Computed values

At the PBEsol+D3(BJ) level, Bi2Sb2Se3S3 in Pm (remark: doubtful: the gap is so narrow that the bands may be inverted) shows an effective mass of electrons of 0.35 m0.